## monoclinic HfO2 (P21/c), Si on Hf's site next to Ti on Hf's site, charge -1, spin 1/2, about C1 symmetry, nucleus: O with 1 Ti at 2.01 Å and 2 Hf at 2.06 to 2.10 Å, 2.01 Å from the atom with the most spin
HSE06 results
oxygen-17 hyperfine interaction tensor eigenvalue closest to zero: 0.02 MHz
oxygen-17 hyperfine interaction tensor eigenvalue with the middle absolute value: 5.38 MHz
largest-magnitude principal value of the ¹⁷O hyperfine tensor: 7.79 MHz
core-polarization contribution to the ¹⁷O isotropic hyperfine coupling constant: -0.33 MHz

## β-gallium sesquioxide, pair made of lithium substituting for gallium and iron substituting for gallium (Li(Ga)–Fe(Ga)), charge -1, spin 2, on the Ga site with 4 O at a mean 1.84 Å and the Ga site with 6 O at a mean 2.00 Å, about C1 symmetry, nucleus: O with 2 Ga at 1.84 to 1.85 Å and 1 Fe at 1.93 Å, 1.93 Å from the atom with the most spin
HSE06 results
oxygen-17 hyperfine interaction tensor eigenvalue closest to zero: -11.9 MHz
oxygen-17 hyperfine interaction tensor eigenvalue with the middle absolute value: -15.8 MHz
largest-magnitude principal value of the ¹⁷O hyperfine tensor: -18.1 MHz
core-polarization contribution to the ¹⁷O isotropic hyperfine coupling constant: 2.20 MHz

## rock-salt magnesium monoxide, silver substituting for magnesium (Ag(Mg)), charge 0, spin 1/2, about D4h symmetry, nucleus: O with 5 Mg at 2.09 to 2.13 Å and 1 Ag at 2.14 Å, 2.14 Å from the atom with the most spin, mean of 2 alike
HSE06 results
oxygen-17 hyperfine interaction tensor eigenvalue closest to zero: -28.9 MHz
oxygen-17 hyperfine interaction tensor eigenvalue with the middle absolute value: -28.9 MHz
largest-magnitude principal value of the ¹⁷O hyperfine tensor: -108 MHz
core-polarization contribution to the ¹⁷O isotropic hyperfine coupling constant: 21.6 MHz

## theta-aluminum(III) oxide, pair made of hafnium substituting for aluminum and hafnium substituting for aluminum (Hf(Al)–Hf(Al)), charge +1, spin 1/2, on the Al site with 6 O at a mean 1.93 Å and the Al site with 6 O at a mean 1.93 Å, about Cs symmetry, nucleus: O with 1 Al at 1.74 Å and 2 Hf at 2.07 Å, 2.07 Å from the atom with the most spin
HSE06 results
oxygen-17 hyperfine interaction tensor eigenvalue closest to zero: 9.49 MHz
oxygen-17 hyperfine interaction tensor eigenvalue with the middle absolute value: 12.3 MHz
largest-magnitude principal value of the ¹⁷O hyperfine tensor: -13.4 MHz
core-polarization contribution to the ¹⁷O isotropic hyperfine coupling constant: 3.00 MHz

## hafnium zirconate (HfZrO4) (Pc), pair made of scandium substituting for hafnium and gallium substituting for hafnium (Sc(Hf)–Ga(Hf)), polar orthorhombic phase, Hf and Zr in alternate (001) planes, charge -1, spin 1/2, about C1 symmetry, nucleus: O with 1 Sc at 2.05 Å, 1 Zr at 2.11 Å and 1 Hf at 2.17 Å, 2.69 Å from the atom with the most spin
HSE06 results
remark: this charge is never the stable one
oxygen-17 hyperfine interaction tensor eigenvalue closest to zero: -2.09 MHz
oxygen-17 hyperfine interaction tensor eigenvalue with the middle absolute value: -2.32 MHz
largest-magnitude principal value of the ¹⁷O hyperfine tensor: -34.0 MHz
core-polarization contribution to the ¹⁷O isotropic hyperfine coupling constant: 8.89 MHz

## C-type yttrium sesquioxide, pair made of nitrogen substituting for oxygen and nitrogen substituting for oxygen (N(O)–N(O)), charge +1, spin 1/2, about C2 symmetry, nucleus: O with 4 Y at 2.23 to 2.35 Å, 3.52 Å from the atom with the most spin, mean of 2 alike
HSE06 results
oxygen-17 hyperfine interaction tensor eigenvalue closest to zero: 0.04 MHz
oxygen-17 hyperfine interaction tensor eigenvalue with the middle absolute value: -0.05 MHz
largest-magnitude principal value of the ¹⁷O hyperfine tensor: -0.78 MHz
core-polarization contribution to the ¹⁷O isotropic hyperfine coupling constant: 0.10 MHz

## monoclinic ZrO2 (P21/c), Ge on Zr's site next to Hf on Zr's site, charge +1, spin 1/2, about C1 symmetry, nucleus: O with 1 Hf at 2.13 Å and 2 Zr at 2.21 to 2.22 Å, with the most spin
HSE06 results
oxygen-17 hyperfine interaction tensor eigenvalue closest to zero: 68.1 MHz
oxygen-17 hyperfine interaction tensor eigenvalue with the middle absolute value: 68.9 MHz
largest-magnitude principal value of the ¹⁷O hyperfine tensor: -288 MHz
core-polarization contribution to the ¹⁷O isotropic hyperfine coupling constant: 102 MHz

## HfSiO4 (I41/amd), Co on Hf's site, charge -1, spin 2, about C2v symmetry, nucleus: O with 1 Si at 1.62 Å, 1 Hf at 2.10 Å and 1 Co at 2.12 Å, 2.12 Å from the atom with the most spin, mean of 2 alike
HSE06 results
oxygen-17 hyperfine interaction tensor eigenvalue closest to zero: -6.93 MHz
oxygen-17 hyperfine interaction tensor eigenvalue with the middle absolute value: -7.52 MHz
largest-magnitude principal value of the ¹⁷O hyperfine tensor: -24.9 MHz
core-polarization contribution to the ¹⁷O isotropic hyperfine coupling constant: 4.36 MHz